First-principles data

Within r2SCAN, the calcium indium aluminum fluoride Ca₂InAlF₈ (P2/m) is found to have an average Bader volume of Ca of 12.6 Å3, an average Bader volume of In of 26.5 Å3, an average Bader volume of Al of 3.1 Å3 and an average Bader volume of F of 15.5 Å3.
Sr6N3ClF2 (P-3m1) was studied in r2SCAN, where its average Bader volume of Sr equals 18.7 Å3, its average Bader volume of N equals 21.6 Å3, its average Bader volume of Cl equals 30.7 Å3 and its average Bader volume of F equals 17.2 Å3.
Sr₂CuAl₇ intermetallic (P4̄m2) was studied in r2SCAN, where its average Bader volume of Sr equals 19.3 Å3, its average Bader volume of Cu equals 22.3 Å3 and its average Bader volume of Al equals 21.8 Å3.
Within r2SCAN, the yttrium palladium arsenide Y₂Pd₆As₃ (P6̄2m) is found to have an average Bader volume of Y of 15.6 Å3, an average Bader volume of Pd of 18.9 Å3 and an average Bader volume of As of 18.8 Å3.
NaTcCl4 (P-1) was studied in r2SCAN+rVV10, where its average Bader volume of Na equals 9.5 Å3, its average Bader volume of Tc equals 15.0 Å3 and its average Bader volume of Cl equals 28.9 Å3.
Within r2SCAN+rVV10, samarium ditelluride (P4/nmm) is found to have an average Bader volume of Sm of 19.5 Å3 and an average Bader volume of Te of 35.0 Å3.
Within r2SCAN, CaMgNi₂In₄ intermetallic (Amm2) is found to have an average Bader volume of Ca of 13.9 Å3, an average Bader volume of Mg of 7.8 Å3, an average Bader volume of Ni of 19.5 Å3 and an average Bader volume of In of 25.2 Å3.
Mo₂S₂Sb (P2₁/m) was studied in r2SCAN, where its average Bader volume of Mo equals 14.1 Å3, its average Bader volume of Sb equals 25.9 Å3 and its average Bader volume of S equals 20.9 Å3.
Within r2SCAN, cesium bromate (R3m) is found to have an average Bader volume of Cs of 34.9 Å3, an average Bader volume of Br of 14.6 Å3 and an average Bader volume of O of 17.1 Å3.
Within r2SCAN, C14 Al₂Hf (P6₃/mmc) is found to have an average Bader volume of Hf of 17.5 Å3 and an average Bader volume of Al of 16.9 Å3.
the indium tungsten oxide In₃WO₇ (P1) was studied in r2SCAN+U, where its average Bader volume of In equals 12.0 Å3, its average Bader volume of W equals 9.9 Å3 and its average Bader volume of O equals 12.6 Å3.
Within r2SCAN+U, the zinc manganese fluoride ZnMn₄F₁₀ (R3̄m) is found to have an average Bader volume of Zn of 8.8 Å3, an average Bader volume of Mn of 9.8 Å3 and an average Bader volume of F of 12.2 Å3.
the potassium gadolinium iridium oxide K₂GdIrO₆ (Fm3̄m) was studied in r2SCAN, where its average Bader volume of K equals 17.4 Å3, its average Bader volume of Gd equals 14.2 Å3, its average Bader volume of Ir equals 9.9 Å3 and its average Bader volume of O equals 14.0 Å3.
Ba₂NiO₈P₂ (P2₁/c) was studied in r2SCAN+U, where its average Bader volume of Ba equals 24.9 Å3, its average Bader volume of Ni equals 9.2 Å3, its average Bader volume of P equals 2.8 Å3 and its average Bader volume of O equals 15.5 Å3.
the titanium iron arsenide Ti₃Fe₄As₄ (Pm) was studied in r2SCAN, where its average Bader volume of Ti equals 10.4 Å3, its average Bader volume of Fe equals 12.6 Å3 and its average Bader volume of As equals 21.3 Å3.
Within r2SCAN, Ba3Co4Ge4 (I-43m) is found to have an average Bader volume of Ba of 25.4 Å3, an average Bader volume of Co of 14.8 Å3 and an average Bader volume of Ge of 24.7 Å3.
Within r2SCAN, Mg₃Bi intermetallic (Pm3̄m) is found to have an average Bader volume of Mg of 13.8 Å3 and an average Bader volume of Bi of 54.4 Å3.
Within r2SCAN, the europium indium niobium oxide Eu₂InNbO₆ (P2₁/c) is found to have an average Bader volume of Eu of 17.0 Å3, an average Bader volume of In of 11.2 Å3, an average Bader volume of Nb of 9.2 Å3 and an average Bader volume of O of 13.1 Å3.
Within r2SCAN, Rb3WH7 (Fmm2) is found to have an average Bader volume of Rb of 28.4 Å3, an average Bader volume of W of 16.8 Å3 and an average Bader volume of H of 11.5 Å3.
the strontium iron rhodium silicide SrFeRhSi₂ (I4̄m2) was studied in r2SCAN, where its average Bader volume of Sr equals 17.2 Å3, its average Bader volume of Fe equals 14.1 Å3, its average Bader volume of Rh equals 20.9 Å3 and its average Bader volume of Si equals 18.0 Å3.
Ba₂Ag₆In intermetallic (P3̄m1) was studied in r2SCAN, where its average Bader volume of Ba equals 26.8 Å3, its average Bader volume of Ag equals 23.9 Å3 and its average Bader volume of In equals 27.3 Å3.
KSn intermetallic (I4₁/acd) was studied in r2SCAN, where its average Bader volume of K equals 26.0 Å3 and its average Bader volume of Sn equals 50.7 Å3.
Within r2SCAN+rVV10, the cesium dysprosium thulium selenide Cs₂DyTmSe₄ (P2/m) is found to have an average Bader volume of Cs of 36.3 Å3, an average Bader volume of Dy of 16.6 Å3, an average Bader volume of Tm of 15.5 Å3 and an average Bader volume of Se of 36.5 Å3.
Ba₄MgIn₃ intermetallic (P4/mmm) was studied in r2SCAN, where its average Bader volume of Ba equals 32.4 Å3, its average Bader volume of Mg equals 39.2 Å3 and its average Bader volume of In equals 49.0 Å3.